Computed values

Calculations on the reaction O-H* + PCl3 → O-PCl2* + HCl on methylated amorphous SiO2 (a model of SiOCH), with 2.8 Si-CH3 and 1.4 OH per nm² (1.45 nm² cell, gas at 10 Pa) with transition-state theory on r²SCAN+rVV10 (remark: this method missed its lab check on sticking probabilities; one patch of a glass that a learned potential made; the slab may have a lower form) yield a log10 of the net rate per site in s⁻¹ at 150 °C, ignoring competing reactions of -12.0, a log10 of the net rate per site in s⁻¹ at 250 °C, ignoring competing reactions of -9.8, a log10 of the net rate per site in s⁻¹ at 350 °C, ignoring competing reactions of -8.3 and a log10 of the net rate per site in s⁻¹ at 450 °C, ignoring competing reactions of -7.2. Calculations on the reaction Ru(tmm)(CO)3 → C7H5O3Ru* + H* (by C-H scission; Ru(tmm)(CO)3 = tricarbonyl(trimethylenemethane)ruthenium) at a full inhibitor layer of trimethoxy(propyl)silane (bound by Si(nPr)(OMe)3 → SiC6H15O3* + ½ H2; 1.9 per nm²) on clean ruthenium (0001) surface (A = 1.57 nm², P = 10 Pa) with transition-state theory on rev-vdW-DF2//r²SCAN+rVV10 (remark: not checked against measurements; an unconfirmed saddle; assumes that the H is carried off; the inhibitors move aside, over an unknown barrier; with estimated vibrations) yield a log10 of the net rate per site in s⁻¹ at 150 °C, ignoring competing reactions of -5.6, a log10 of the net rate per site in s⁻¹ at 250 °C, ignoring competing reactions of -4.8 and a log10 of the net rate per site in s⁻¹ at 350 °C, ignoring competing reactions of -4.2. With transition-state theory on rev-vdW-DF2//r²SCAN+rVV10, we obtain for the reaction N-H* + HfCl4 → N-HfCl3* + HCl at a full inhibitor layer of trichloro(propyl)silane (bound by Si(nPr)Cl3 + H* → SiC3H7Cl2* + HCl; 2.6 per nm²), less one molecule per cell, on amorphous Si3N4 with 4.3 NH2 and 4.3 NH per nm² (1.16 nm² cell, gas at 10 Pa) (remark: not checked against measurements; an unconfirmed saddle; its edge-sharing tetrahedra may be unusually reactive; one patch of a glass that a learned potential made; the slab has a lower form; with estimated vibrations) a log10 of the net rate per site in s⁻¹ at 150 °C, ignoring competing reactions of -15.5, a log10 of the net rate per site in s⁻¹ at 250 °C, ignoring competing reactions of -12.9 and a log10 of the net rate per site in s⁻¹ at 350 °C, ignoring competing reactions of -11.1. With transition-state theory on r²SCAN+rVV10, we obtain for the reaction Hf(NMe2)4 → HfC8H24N4(H)* (in which the surface's O-H bond parts, with what it took from the surface in brackets; Hf(NMe2)4 = tetrakis(dimethylamido)hafnium) at a full inhibitor layer of (dimethylamino)trimethylsilane (bound by SiMe3(NMe2) + H* → SiC3H9* + C2H7N; 2.5 per nm²) on amorphous HfO2 with 6.7 OH per nm² (1.19 nm² cell, gas at 10 Pa) (remark: not checked against measurements; a product has no bond to the surface, and might desorb; one patch of a glass that a learned potential made; the product can fall back, so it assumes a further step that takes 1 s; with estimated vibrations) a log10 of the net rate per site in s⁻¹ at 150 °C, ignoring competing reactions of -13.6, a log10 of the net rate per site in s⁻¹ at 250 °C, ignoring competing reactions of -15.0 and a log10 of the net rate per site in s⁻¹ at 350 °C, ignoring competing reactions of -15.9. Calculations on the reaction MoO2Br2 → MoO2Br* + Br* at a full inhibitor layer of bis(dimethylamino)dimethylsilane (bound by SiMe2(NMe2)2 + H* → SiC4H12N* + C2H7N; 1.8 per nm²), less one molecule per cell, on non-crystalline Al₂O₃ with 7.2 surface OH groups per square nanometer (A = 1.11 nm², P = 10 Pa) with transition-state theory on r²SCAN+rVV10 (remark: not checked against measurements; one patch of a glass that a learned potential made; the product can fall back, so it assumes a further step that takes 1 s; the slab has a lower form; with estimated vibrations) yield a log10 of the net rate per site in s⁻¹ at 250 °C, ignoring competing reactions of -3.5, a log10 of the net rate per site in s⁻¹ at 400 °C, ignoring competing reactions of -5.4 and a log10 of the net rate per site in s⁻¹ at 550 °C, ignoring competing reactions of -7.0. Calculations on the reaction Ru(PhEt)(Et-chd) → Ru(PhEt)* + Et-chd* (Ru(PhEt)(Et-chd) = (1-ethyl-1,4-cyclohexadiene)(ethylbenzene)ruthenium) at a full inhibitor layer of ethanol (bound by EtOH → C2H5O* + ½ H2; 6.7 per nm²), less one molecule per cell, on bare TiN(100) (1.78 nm² cell, gas at 10 Pa) with transition-state theory on r²SCAN+rVV10 (remark: not checked against measurements; from a constrained structure, not a true saddle; its electronic state is in doubt; the final products' energy is unknown; with estimated vibrations) yield a log10 of the net rate per site in s⁻¹ at 150 °C, ignoring competing reactions of -54.2, a log10 of the net rate per site in s⁻¹ at 250 °C, ignoring competing reactions of -44.1 and a log10 of the net rate per site in s⁻¹ at 350 °C, ignoring competing reactions of -37.2. With transition-state theory on optB88-vdW//r²SCAN+rVV10, we obtain for the reaction O-H* + Mo(NtBu)2(NMe2)2 → O-Mo(NtBu)2(NMe2)* + HNMe2 (Mo(NtBu)2(NMe2)2 = bis(tert-butylimido)bis(dimethylamido)molybdenum) on amorphous MoO3 with 4.1 OH per nm² (a model of molybdenum's native oxide) (1.46 nm² cell, gas at 10 Pa) (remark: r2SCAN+rVV10 missed its lab check on sticking probabilities; an electron probably moves on adsorption; an upper limit; its electronic state is in doubt; no saddle was found; one patch of a glass that a learned potential made; the adsorbed molecule is an ion) a log10 of the net rate per site in s⁻¹ at 150 °C, ignoring competing reactions of 4.2, a log10 of the net rate per site in s⁻¹ at 250 °C, ignoring competing reactions of 4.1, a log10 of the net rate per site in s⁻¹ at 350 °C, ignoring competing reactions of 4.1 and a log10 of the net rate per site in s⁻¹ at 450 °C, ignoring competing reactions of 4.0. Calculations on the reaction ethanedithiol → C2H5S2* + H* (by S-H scission; ethanedithiol = 1,2-ethanedithiol) on bare W(110) (1.13 nm² cell, gas at 10 Pa) with transition-state theory on r²SCAN+rVV10 (remark: this method missed its lab check on sticking probabilities; with estimated vibrations) yield a log10 of the net rate per site in s⁻¹ at 150 °C, ignoring competing reactions of 4.4, a log10 of the net rate per site in s⁻¹ at 250 °C, ignoring competing reactions of 4.4, a log10 of the net rate per site in s⁻¹ at 350 °C, ignoring competing reactions of 4.3 and a log10 of the net rate per site in s⁻¹ at 450 °C, ignoring competing reactions of 4.3. With transition-state theory on r²SCAN+rVV10, we obtain for the reaction [C2H3O2]* + HfI4 → I* + [C2H3O2]HfI3* at a full inhibitor layer of acetic acid (bound by AcOH → C2H3O2* + ½ H2; 6.7 per nm²) on clean copper (111) surface (A = 1.48 nm², P = 10 Pa) (remark: not checked against measurements; a product has no bond to the surface, and might desorb; the product can fall back, so it assumes a further step that takes 1 s; the top may be a constrained point on the way into the layer; with estimated vibrations) a log10 of the net rate per site in s⁻¹ at 150 °C, ignoring competing reactions of 1.0, a log10 of the net rate per site in s⁻¹ at 250 °C, ignoring competing reactions of 0.8 and a log10 of the net rate per site in s⁻¹ at 350 °C, ignoring competing reactions of -0.2.